| formula | space group | method | result |
|---|---|---|---|
| tetragonal Ag2MgAlS4 | I-4, #82 | DFT (r2SCAN) | worst-axis ρ_0λ 82.4 ×10⁻¹⁶ Ω m²; degree of spin polarization of the current -78 % |
| La2PdPtSn4 | Amm2 | DFT (r2SCAN) | worst-axis ρ_0λ 33.7 ×10⁻¹⁶ Ω m² |